Simulation summary

formula & space group & system & method & remark & result & measured \\
\hline
Heusler Co2FeGe & - & - & LAK & doubtful & DOS within ~0.2 eV of EF 0.141 states/eV per atom; near-EF spin polarization 99.77 % & - \\
wurtzite boron phosphide & - & -0.5% biaxial strain in the (0001) plane & DFT-r2SCAN & - & lattice parameter a 3.172 angstrom; cell parameter along the c axis 5.292 angstrom; mass density 3.010 g cm⁻³; average nearest-neighbor distance 1.949 angstrom; shortest P nearest-neighbour distance 1.949 angstrom; maximum first-shell P–neighbour separation r_max 1.978 angstrom & unstrained BP (F-43m): density 2.9 g/cm³ \\
WGe2 (tungsten digermanide) & No. 139 & +4.5% shear strain between [100] and [001] & DFT-PBEsol & - & average nearest-neighbor distance 2.656 angstrom; shortest Ge nearest-neighbour distance 2.656 angstrom; maximum first-shell Ge–neighbour separation r_max 2.779 angstrom & - \\
BiMn2AsO6 & R3 & on the lattice of BiMn2SbO6 & DFT-PBE & - & net magnetic moment μ 0.80 μ_B/atom & - \\
CdHgSe2 (cadmium mercury selenide) & No. 160 & - & DFT (LDA) & - & cell volume per atom 27.5 Å3/atom & - \\
BaAl2ZrO6 (barium aluminum zirconium oxide) & No. 155 & - & SevenNet-0 (machine-learned potential) & - & lowest optical phonon frequency at Γ (imaginary shown as negative) -227.8 cm^-1 & - \\
β-LaSc3B4O12 & - & - & DFT-PBEsol & - & lattice parameter a 9.822 angstrom; cell parameter along the c axis 7.921 angstrom; mass density 3.832 g cm⁻³; average nearest-neighbor distance 1.535 angstrom; shortest O nearest-neighbour distance 1.377 angstrom; maximum first-shell O–neighbour separation r_max 1.384 angstrom & LaSc3B4O12 (phase not stated): density 3.8 g/cm³ (single crystal) \\
SnSe2 & I-42d & - & DFT-r2SCAN & - & directional harmonic mean hole mass ⟨1/mh*⟩⁻¹ 0.561 m0 & - \\
HfSnSe4 & P-3m1 & at 3 GPa & PBE+D3(BJ) & - & (V − V0)/V0 -7.026 % & - \\
Cu (copper) & - & - & DFT-PBEsol & doubtful & bulk modulus 181 GPa & bulk modulus 140 GPa (cold-drawn) \\
NiCoSi2 (nickel cobalt silicide) & No. 123 & - & DFT-PBE & - & cell volume per atom 11.0 Å3/atom & - \\
InHF2 & No. 123 & -1.6% biaxial strain in the (001) plane & DFT-PBEsol & - & directional harmonic mean hole mass ⟨1/mh*⟩⁻¹ 0.560 m0; ΔE vs. the undeformed cell 6.913 meV atom⁻¹; avg. in-plane stress (+ = tension) -4.330 GPa & - \\
Zr2Ni3Si4 (zirconium nickel silicide) & No. 64 & - & DFT-PBE & - & lattice parameter a 5.206 angstrom; length of lattice vector b 13.78 angstrom; cell parameter along the c axis 6.901 angstrom & - \\
CaGeO3 (calcium metagermanate) & No. 62 & on the lattice of CaHfO3 & DFT (LDA) & - & directional harmonic mean hole mass ⟨1/mh*⟩⁻¹ 2.323 m0 & - \\
MoS2 (molybdenum disulfide) & - & freestanding sheet, -1.2% biaxial strain in its plane & WC & - & ionization potential 5.91 eV & - \\
RbLaSn2O6 (rubidium lanthanum tin oxide) & No. 123 & +1.5% biaxial strain in the (100) plane, other dimensions held & HSE06@PBE & - & computed direct gap Eg,dir 3.101 eV & - \\
InScAsCl & No. 160 & - & r2SCAN+rVV10 & - & lowest optical phonon frequency at Γ (imaginary shown as negative) 45.75 cm^-1 & - \\
Cd-Al compound CdAl & No. 166 & - & DFT (LDA) & - & cell volume per atom 18.6 Å3/atom & - \\
CdZnSe2 (cadmium zinc selenide) & No. 164 & - & optB88-vdW & - & effective mass of electrons 0.10 m0 & - \\
MnCl3 (manganese(III) chloride) & No. 153 & - & rVV10 & not the ground state & largest local magnetic moment (spin contribution) 3.451 μ_B & - \\
Sn2Pb3CGe4 & No. 44 & - & PET-OMAD-S (machine-learned potential) & - & cell volume per atom 27.4 Å3/atom & - \\
Ge4SSeTe2 & - & freestanding sheet, +3% biaxial strain in its plane & DFT-PBE & - & effective mass of electrons 0.26 m0 & - \\
CdZnNBr & No. 160 & - & PBE+D3(BJ) & - & cell volume per atom 16.7 Å3/atom & - \\
InAl3C3 (indium aluminum carbide) & No. 187 & -1% uniaxial strain along [0001] & DFT (LDA) & - & lattice parameter a 3.382 angstrom; cell parameter along the c axis 9.259 angstrom; mass density 4.197 g cm⁻³; average nearest-neighbor distance 2.001 angstrom; shortest C nearest-neighbour distance 1.953 angstrom; maximum first-shell C–neighbour separation r_max 2.092 angstrom & - \\
VSiC2 & No. 186 & at 5 GPa & PET-OMAD-S (machine-learned potential) & - & cell volume per atom 10.6 Å3/atom & - \\
Hf2WSiO8 & No. 119 & - & DFT-PBEsol & - & cell volume per atom 11.6 Å3/atom & - \\
AuInCl4 & C2/m & - & PBEsol+D3(BJ) & - & effective mass of electrons 0.45 m0 & - \\
Fe-Co-Pt compound Fe3Co4Pt & No. 65 & -1.2% uniaxial strain along [001] & DFT-PBEsol & - & maximum first-shell Pt–neighbour separation r_max 2.663 angstrom; mean transverse strain ε_trans 0.506 % & - \\
TiIr2NbO8 (titanium iridium niobium oxide) & No. 65 & - & RPBE & - & DOS within ~0.4 eV of EF 0.342 states/eV per atom & - \\
NiSi2 (nickel disilicide) & No. 225 & +3% biaxial strain in the (110) plane & GFN1-xTB (tight binding) & - & ΔE vs. the undeformed cell 6.865 meV atom⁻¹; avg. in-plane stress (+ = tension) 2.368 GPa & - \\
Hf2Nb5N7 (hafnium niobium nitride) & No. 12 & - & DFT-PBE & - & cell volume per atom 11.1 Å3/atom & - \\
NiSnO2Cl2 & - & freestanding sheet, +1.5% uniaxial strain along a shortest lattice vector & DFT (LDA) & - & lattice parameter a 3.384 angstrom; length of lattice vector b 3.955 angstrom; average nearest-neighbor distance 2.151 angstrom; thickness d from the bottommost to the topmost atom 5.112 angstrom; shortest O nearest-neighbour distance 2.006 angstrom; maximum first-shell O–neighbour separation r_max 2.215 angstrom & - \\